Task: estimate the PET-OMat-S (machine-learned potential) result for Ca2Cu3PdGe2P2 [C2].
Answer: isotropic shear modulus μ (Hill approximation) 43.53 GPa, VRH-averaged elastic modulus E 112.1 GPa, Poisson's ratio νH in the Hill approximation 0.288, speed of sound (longitudinal, polycrystalline) 5.053 km/s, aggregate shear-wave velocity VS 2.758 km/s and θD from the mean sound velocity 356.5 K